- RbAg3F6 in Cmmm: SOGGA D(E) averaged from about 0.2 eV below to about 0.2 eV above E_F 0.413 states/eV per atom